Computed values

formula & symmetry & system & method & surface energy [J/m2] \\
\hline
BiNi2Sc5 & I4/mcm & (0 0 1) slab & r2SCAN & 0.83 \\